Simulation summary

At the revPBE+D3(BJ) level, I substituting for Te in BiSbSe2Te (R3m) (1 in 7) (remark: doubtful: it includes the strain energy of another functional's geometry) shows an energy of substitution of 0.09 eV. According to r²SCAN, Al substituting for Si (next to 4 Mo, 2 Si and 4 W) in W2Mo3Si3 (C2/c) (1 in 12) has an energy of substitution of 0.48 eV. According to PET-OMAD-S (machine-learned potential), In on the Hg site in rhombohedral copper mercury carbide Cu3HgC (R-3m, No. 166) (1 of 7 replaced) has an energy of substitution of 0.13 eV. According to MACE-MPA-0 (machine-learned potential), Ag substituting for Cu (site 3 of 3) in η2-AlCu (C2/m) (1 in 15) has an energy of substitution of 0.66 eV. According to GGA-PBEsol, Si substituting for Al in CuAlGe2P4 (I-4) (1 in 4) (remark: doubtful: it includes the strain energy of another functional's geometry) has an energy of substitution of 1.22 eV. At the r2SCAN+rVV10 level, Nb on the W site in rhombohedral O6TeW (R-3, No. 148) (at a (0001) biaxial strain of +1% (ordered structure's axes), site fraction 1/4) (remark: doubtful: it includes the strain energy of another functional's geometry) shows an energy of substitution of -0.06 eV. At the MACE-MPA-0+D3(BJ) (machine-learned potential) level, C on the N site in rhombohedral Sr2NBr (strontium nitride bromide) (R-3m, No. 166) (1 of 7 replaced) shows an energy of substitution of 3.26 eV. According to GGA-PBEsol, Pt on the Fe site (next to 8 Fe) in cubic Fe9Co7 intermetallic (Pm-3m, No. 221) (1 of 18 replaced) has an energy of substitution of 0.21 eV. At the LDA level, Cd on the Ga site in CuAu-type In0.5Ga0.5As (1 of 8 replaced) (remark: doubtful: it includes the strain energy of another functional's geometry) shows an energy of substitution of 0.93 eV. At the vdW-DF-C09 level, As substituting for S (next to 3 Zr) in ZrMoS4 (P-6m2) (1 in 16) (remark: doubtful: it includes the strain energy of another functional's geometry) shows an energy of substitution of 2.66 eV. According to r2SCAN+D4, Au on the Mg site (site 7 of 7) in orthorhombic Mg14ZnGa intermetallic (Amm2, No. 38) (1 of 28 replaced) (remark: doubtful: it includes the strain energy of another functional's geometry) has an energy of substitution of -1.37 eV. According to MACE-MPA-0 (machine-learned potential), P on the S site (site 5 of 5) in trigonal S5SeZn6 (P3m1, No. 156) (1 of 20 replaced) has an energy of substitution of 1.55 eV. According to GGA-PBEsol, Na on the K site (8-fold site) in tetragonal potassium tantalum oxide K3TaO8 (I-42m, No. 121) (1 of 6 replaced) has an energy of substitution of 0.60 eV. According to r2SCAN+rVV10, Au on the Pd site (site 2 of 3) in rhombohedral Y3Pd4 intermetallic (R-3, No. 148) (1 of 16 replaced) has an energy of substitution of 0.16 eV. According to SevenNet-l3i5 (machine-learned potential), Li on the Cd site in pyrochlore cadmium pyrotantalate (1 of 8 replaced) has an energy of substitution of -0.08 eV. At the r²SCAN level, Pb on the In site (site 2 of 5) in triclinic indium aluminum arsenide In5AlAs6 (P1, No. 1) (1 of 10 replaced) (remark: doubtful) shows an energy of substitution of 1.38 eV. At the LDA level, Fe on the Ni site in hexagonal nickel selenide (1 of 16 replaced) (remark: doubtful) shows an energy of substitution of 0.28 eV. According to SevenNet-l3i5 (machine-learned potential), P substituting for Si (site 1 of 3) in GeSi7 (R3) (under -1.5% of biaxial strain in the (0001) plane ({111} on the underlying cubic axes), 1 in 28) has an energy of substitution of -0.45 eV. According to MACE-MPA-0 (machine-learned potential), Cd substituting for Zn in Li2ZnSnSe4 (I-4) (1 in 4) has an energy of substitution of 0.22 eV. According to PET-MAD-S 1.6 (machine-learned potential), Sr on the La site in tetragonal lanthanum aluminum telluride LaAlTe3 (I-4m2, No. 119) (1 of 5 replaced) has an energy of substitution of 0.41 eV. At the LDA level, F on the O site in a sheet of CdH2O2 (1 of 14 replaced) (remark: doubtful: it includes the strain energy of another functional's geometry) shows an energy of substitution of 0.90 eV. At the PBE+D3(BJ) level, I on the Se site (site 1 of 3) in trigonal MoNbSSe3 (P3m1, No. 156) (1 of 12 replaced) shows an energy of substitution of 0.46 eV. At the GGA-PBE level, N on the O site (next to 3 Mg and 1 Zn) in trigonal ordered Mg0.5Zn0.5O (P3m1, No. 156) (1 of 18 replaced) shows an energy of substitution of 5.71 eV. At the r²SCAN level, Cu on the Ir site in cubic Laves phase Ir2Y (1 of 16 replaced) shows an energy of substitution of 0.62 eV. According to r2SCAN+D3(BJ)-ATM, N on the C site (site 2 of 6) in trigonal C2SiTi (P3m1, No. 156) (1 of 24 replaced) (remark: doubtful: it includes the strain energy of another functional's geometry) has an energy of substitution of -2.55 eV. At the LDA level, Sb on the Hf site (site 1 of 2) in trigonal C4Hf2MoSi (P3m1, No. 156) (1 of 8 replaced) (remark: doubtful: it includes the strain energy of another functional's geometry) shows an energy of substitution of 3.96 eV. According to SevenNet-0+D3(BJ) (machine-learned potential), S on the F site in L-antimony(III) oxyfluoride (1 of 8 replaced) has an energy of substitution of 3.49 eV. According to PBEsol+D3(BJ), Bi on the Pb site in 2H-lead(II) iodide (biaxial ε_∥ = -0.75% on (0001), doping level 1/9) (remark: doubtful: it includes the strain energy of another functional's geometry) has an energy of substitution of 1.80 eV. According to GGA-PBE, Br on the Te site (site 1 of 6) in a sheet of BiSb3Te6 (1 of 12 replaced) has an energy of substitution of -0.12 eV. At the r2SCAN+rVV10 level, Sn substituting for In (site 1 of 2) in gamma-InSe (R3m) (1 in 14) (remark: doubtful: it includes the strain energy of another functional's geometry) shows an energy of substitution of 1.35 eV. According to GGA-PBEsol, Br on the S site in monoclinic ordered MgS0.5Se0.5 (C2/m, No. 12) (biaxially strained by -2.4% in the (11-20) plane ({110} in cubic notation), substituted fraction 1/9) (remark: doubtful) has an energy of substitution of 1.62 eV. At the PBE+D3(BJ) level, Cl on the S site in trigonal ordered InSe0.75S0.25 (P3m1, No. 156) (1 of 4 replaced) (remark: doubtful) shows an energy of substitution of 0.49 eV.